{"formula": "monoclinic (P21/c) ZrO2 with Fe on 18.8% of the cation sites and compensating vacancies on 4.69% of the O sites", "case": "stress-free, one quasi-random Zr26Fe6O61 cell", "xc": "r2SCAN", "remark": "not checked against measurements; an electronic state is unsure", "energy relative to the polar Pca21 phase [meV per formula unit]": -66.9}
{"formula": "surface reaction cyclo[C(C(C)(CH3))CHCHC(CO)CHCH](a) → cyclo[C(C(C)(CH3))CHCHC(C)CHCH](a) + O(a) on the Ru(10-11) facet", "xc": "r2SCAN+rVV10//rev-vdW-DF2", "remark": "the same calculation in rev-vdW-DF2 missed its lab check", "activation barrier from the adsorbed reactant [eV]": 1.14}
{"formula": "gas-phase reaction SiCl2(NMe3) → SiCl2 + NMe3", "xc": "ωB97M(2)//PBE0-D3(BJ)", "remark": "not checked against measurements", "bond dissociation enthalpy at 298 K [kJ/mol]": 117.7}
{"formula": "surface reaction SiN(C(CH3)(NCH3))(CH3)(ads) → Me-amd(ads) + Si(ads) on Rh(111)", "case": "Me-amd: N,N'-dimethylacetamidinate", "xc": "r2SCAN+rVV10//rev-vdW-DF2", "remark": "the same calculation in rev-vdW-DF2 missed its lab check; the slab's lower magnetic state isn't used", "activation barrier from the adsorbed reactant [eV]": 0.43}
{"formula": "diamond cubic elemental silicon", "case": "aluminum–chromium complex (Al_Si–Cr_i), charge +1, spin 2, about Cs symmetry, nucleus: Si with 4 Si at 2.33 to 2.41 Å and 1 Cr at 2.55 Å, 2.55 Å from the atom with the most spin", "xc": "DD-PBE0 on HSE06 geometries", "net spin on the atom (in its Voronoi cell) [electrons]": 0.064}
{"formula": "R3m-phase InGaZnO4 doped on the Zn site at Ti/(Ti + Zn) = 11.1 at.% (1.4×10²¹ Ti atoms/cm³)", "case": "Ga and Zn ordered into separate layers, periodic impurities in the neutral charge state, lattice vectors from r2SCAN before doping, SOC off", "xc": "HSE06 on r2SCAN geometries", "remark": "this method missed its lab check", "theoretical change in the band gap on doping (between the host-like band edges) [eV]": 0.022}
{"formula": "polar o-phase (Pca21) Hf0.5Zr0.5O2 (110) film with 8 layers of metal ions and vacuum on both sides", "case": "polar axis along c, alternating Hf and Zr planes, 3 HF adsorbed per 37 Å² surface cell on each side", "xc": "r2SCAN+rVV10", "remark": "the same calculation in HSE06 missed its lab check; sensitive to the arrangement of H; the k-mesh can miss a band edge", "ionisation energy (from the bulk band edge, mean of both faces) [eV]": 7.91}
{"formula": "reaction SiCl3N(CH3)2* → SiCl2N(CH3)2* + Cl* on Si-terminated ZrSi2(021) (axes c < a < b)", "xc": "RPBE//rev-vdW-DF2", "remark": "the reactant is unbound in this method, so this means little", "activation barrier from the adsorbed reactant [eV]": 0.87}
{"formula": "titanium trialuminide", "sg": "I4/mmm", "case": "tetragonal D0_22-ordered, space group I4/mmm (No. 139)", "xc": "r2SCAN", "bulk density of states at the Fermi level [states/(eV atom)]": 0.395}
{"formula": "elementary step Mo(NH)Br2* → Mo(HBr)NBr* on β-Mo2N(001) with Mo/N termination", "xc": "r2SCAN+rVV10//rev-vdW-DF2", "remark": "this method puts whole depositions too far uphill", "reaction energy (each species adsorbed separately) [eV]": 1.99}
{"formula": "bare molybdenum(110)", "case": "reaction MoO2Cl2 → MoO2Cl2* (between the inhibitors) at a full inhibitor layer of ethanethiol (bound by EtSH → C2H5S* + ½ H2; 5.9 per nm²), 1.54 nm² surface unit cell", "xc": "optB88-vdW//r2SCAN+rVV10", "remark": "not checked against measurements; the inhibitors move aside, over an unknown barrier", "reaction energy (from the separated reactants to the adsorbed products) [eV]": -2.86}
{"formula": "In-Ga-Zn oxide (amorphous, 3:1:1 metal atomic ratio)", "case": "O atom (bonded to 2 In and 1 Ga at 1.86 to 2.07 Å), quenched sample no. 1, free of defects", "xc": "LAK on r2SCAN geometries", "remark": "such values missed their lab check; a learned potential made the glass", "quadrupole coupling C_Q of ¹⁷O [MHz]": 3.29}
{"formula": "the aqueous reaction H2O2 + Zr(OH)3(OZrF3) → ZrF3(OOH) + Zr(OH)4", "case": "undissociated molecules at 1 mol/L in pure water, no explicit solvent", "xc": "DLPNO-CCSD(T)/CBS//B3LYP-D4 plus ωB97M-V/SMD solvation", "remark": "checked against only a few measurements", "Gibbs energy of reaction at 25 °C [kJ/mol]": 8.8}
{"formula": "intermediate in the aqueous cleavage of the Si-C bond of Si(OH)F2-CH2SiH3 (a cluster model of SiC or SiCO) by F⁻", "case": "3 further explicit waters, etchant at 1 mol/L, associative path; at this point: adduct", "xc": "B3LYP-D4/C-PCM", "Si-C distance (bond to the leaving group) [Å]": 1.870}
{"formula": "reaction Ti(CH3)Cl3(g) + 4 Al(CH3)3(g) + 7/2 H2(g) → TiAl(s) + 3 Al(CH3)2Cl(g) + 7 CH4(g)", "xc": "ωB97M-V with measured sublimation enthalpies and rev-vdW-DF2's formation energy of the solid", "remark": "this method missed its lab check", "reaction enthalpy at 298 K [eV]": -5.75}
{"formula": "amorphous HfO2 with 6.7 OH/nm²", "case": "reaction O-H* + HfCp2Cl2 → O-Hf(C5H5)2Cl* + HCl (HfCp2Cl2 = dichlorobis(cyclopentadienyl)hafnium) at a full inhibitor layer of aniline (bound by aniline + OH* → C6H6N* + H2O; 4.2 per nm²), less one molecule per cell,, 1.19 nm² slab cell, gas phase at 10 Pa", "xc": "transition-state theory on optB88-vdW//r2SCAN+rVV10", "remark": "not checked against measurements; a surface atom is drawn up, over an unknown barrier; from a constrained structure, not a true saddle; one patch of a glass that a learned potential made; with estimated vibrations", "log10 of the net rate per site in s⁻¹, ignoring competing reactions (150 °C)": -12.1, "log10 of the net rate per site in s⁻¹, ignoring competing reactions (250 °C)": -9.5, "log10 of the net rate per site in s⁻¹, ignoring competing reactions (350 °C)": -7.8}
{"formula": "In-Ga-Zn oxide (amorphous, 1:3:6 metal atomic ratio)", "case": "O atom (bonded to 1 In and 2 Ga; 2.17 Å from the defect) at interstitial H (charge +1; as a hydroxyl; nearest metals Ga at 2.4 Å, Zn at 2.4 Å, Ga at 2.6 Å, In at 2.9 Å and Ga at 3.1 Å)", "xc": "LAK on r2SCAN geometries", "remark": "such values missed their lab check; a learned potential made the glass", "quadrupole coupling C_Q of ¹⁷O [MHz]": 3.84}
{"formula": "Sb-doped In2O3 (Ia-3, 9.5×10²⁰ cm⁻³, 3.12% of In sites substituted)", "case": "neutral dopant in a periodic supercell, site coordinated by 6 O, undoped r2SCAN lattice parameters, site symmetry -3, without SOC", "xc": "LAK on r2SCAN geometries", "remark": "not checked against measurements; another form is close in energy, and other methods may prefer it; one dopant per cell can't show mixed charge states", "number of free electrons per dopant": 2}
{"formula": "layered hexagonal GaN with Zr donors on 12.5% of the cation sublattice and compensating metal-site vacancies on 4.17% of it, flat layers imposed", "case": "zero stress, one Ga40Zr6N48 special quasirandom structure (SQS)", "xc": "HSE06 on r2SCAN+rVV10 geometries", "remark": "this method missed its lab check", "theoretical band gap (counting any defect levels) [eV]": 2.74}
{"formula": "CH3C(CH3)OH(a) → CH3C(CH2)OH(a) + H(a) on the Cu(111) facet", "xc": "rev-vdW-DF2", "C-H distance in the transition state (breaking bond) [Å]": 1.56, "magnitude of the transition state's imaginary frequency (rigid slab) [cm-1]": 858, "net Bader charge on the adsorbate in the transition state [e]": 0.13, "zero-point correction to the forward barrier [eV]": -0.19}
{"formula": "gaseous FeO⁻", "case": "anion of: iron monoxide", "xc": "ωB97M-V//ωB97X-D3(BJ)", "remark": "spin-contaminated", "ground-state spin multiplicity": 4}
{"formula": "one Mo atom on defect-free freestanding single-layer 1H-WSe2", "xc": "rev-vdW-DF2 on r2SCAN+rVV10 geometries", "remark": "the same calculation in r2SCAN+rVV10 missed its lab check; a lower state that displaces an atom of the sheet isn't counted", "binding energy (at its deepest site, against the free atom, positive if bound) [eV]": 1.58}
{"formula": "In-Ga-Zn oxide (amorphous, 1:4:1 metal atomic ratio)", "case": "Ga atom (neighbours O at 1.80, 1.83, 1.98 and 2.23 Å; nearest metal Zn at 2.62 Å; 1.98 Å from the defect) at an O vacancy (charge +1; the missing O was bonded to 1 Ga and 2 Zn; nearest metals Zn at 1.6 Å, Ga at 2.0 Å, Zn at 2.2 Å, Ga at 3.2 Å and In at 3.6 Å)", "xc": "r2SCAN", "remark": "a learned potential made the glass; this form is never the stable one in HSE06", "net s spin on the atom (in its PAW sphere) [electrons]": 0.044, "net p spin on the atom (in its PAW sphere) [electrons]": 0.074, "net d spin on the atom (in its PAW sphere) [electrons]": 0.015}
{"formula": "the gas-phase dissociation PCl2(NHMe)⁺ → PCl2 + NHMe⁺ (rearranged)", "xc": "ωB97M-V//ωB97X-D3(BJ)", "remark": "not checked against measurements", "dissociation energy at 0 K [eV]": 0.44}
{"formula": "gas-phase dissociative ionization e⁻ + IrCp(CO)(NCMe) → IrCp(NCMe) + CO⁺ + 2 e⁻", "case": "NCMe: acetonitrile", "xc": "ωB97M-V//ωB97X-D3(BJ)", "remark": "not checked against measurements", "thermochemical threshold energy at 0 K [eV]": 16.86}
{"formula": "free pair of neutral bismuth atoms", "case": "lowest of the calculated electronic states", "xc": "scalar-relativistic r2SCAN", "highest occupied orbital energy (0.45 Å apart) [eV]": -2.99, "highest occupied orbital energy (0.5 Å apart) [eV]": -3.70, "highest occupied orbital energy (0.6 Å apart) [eV]": -3.97, "highest occupied orbital energy (0.7 Å apart) [eV]": -1.63, "highest occupied orbital energy (0.8 Å apart) [eV]": -1.23, "highest occupied orbital energy (0.9 Å apart) [eV]": -3.31}
{"formula": "low-density amorphous structure of InGaZnO4 at 5.53 grams per cubic centimetre", "case": "O atom (bonded to 1 In, 1 Ga and 2 Zn; 3.35 Å from the defect) at an O vacancy holding one H (charge +1; as H on metal; the missing O was bonded to 2 In and 1 Zn; nearest metals In at 1.9 Å, In at 2.0 Å, In at 3.2 Å, Zn at 3.4 Å and In at 3.4 Å)", "xc": "LAK on r2SCAN geometries", "remark": "such values missed their lab check; a learned potential made the glass; includes a lasting rearrangement of the glass; the sign means little, as η is near 1", "quadrupole coupling C_Q of ¹⁷O [MHz]": -2.44}
{"formula": "non-crystalline SiO2 carrying 4.1 Si-CH3 moieties per nm²", "case": "etch step (*O)3Si(CH3) + HF(g) → (*O)2SiF(CH3) + *OH (HF breaking the Si-O back bond), initial d(Si-O) = 1.61, 1.64, 1.66 Å and d(Si-C) = 1.84 Å at the reacting Si, 1.66 Å bond broken, cell area 1.45 nm²", "xc": "r2SCAN+rVV10", "remark": "not checked against measurements; one patch of a glass that a learned potential made; one site of one small amorphous model", "adsorption energy before reaction (negative if bound) [eV]": -0.44, "reaction energy (from the separated reactants to the product, at the best site found) [eV]": -1.86}
{"formula": "gas-phase reaction Ti(OMe)4 + HF → TiF(OMe)3 + MeOH", "xc": "r2SCAN-D4//PBE0-D3(BJ)", "remark": "not checked against measurements; the reactants first form a complex; the barrier from the reactants' complex may be much higher", "activation enthalpy at 298 K (one step, from separated reactants) [kJ/mol]": -42.0}
{"formula": "Se-site-doped 2H-WSe2 (P63/mmc) with an atomic ratio As/(Se + As) of 2.08% (6.7×10²⁰ cm⁻³)", "case": "bulk layered structure, periodically repeated neutral impurities, r2SCAN+rVV10 lattice of the pure host, spin-orbit coupling not included", "xc": "r2SCAN on r2SCAN+rVV10 geometries", "remark": "not checked against measurements; the sampled k-points may miss some valleys", "Fermi level below the valence band edge [eV]": 0.271, "Fermi level below the conduction band edge [eV]": 1.356}
{"formula": "H3O⁺-mediated hydrolytic cleavage of the Si–Si bond in the silicon model cluster Si(SiH3)F2-SiH3 in aqueous acid", "case": "microsolvated by 3 additional H2O, c(etchant) = 1 mol/L, direct path without an adduct", "xc": "ωB97M-V/C-PCM//B3LYP-D4", "remark": "this method missed its lab check; the change with temperature is unreliable; probably too high, as the hydronium must stay beside the bond", "log10 of the Eyring rate per bond in s⁻¹ (80 °C, 1 mol/L of etchant)": -14.5, "log10 of the Eyring rate per bond in s⁻¹ (160 °C, 1 mol/L of etchant)": -11.2}
{"formula": "N_O in amorphous In-Ga-Zn-O (In:Ga:Zn = 10:1:1)", "case": "O site with Zn–O = 2.03 Å and In–O = 2.13, 2.16, 2.37 Å before defect formation", "xc": "HISS", "remark": "a learned potential made the glass; not checked against measurements, and a related check on crystals missed; a single hole may be bound too weakly; one site in one model", "transition level below conduction band (0/-1) [eV]": 0.93, "transition level above valence band (0/-1) [eV]": 1.98}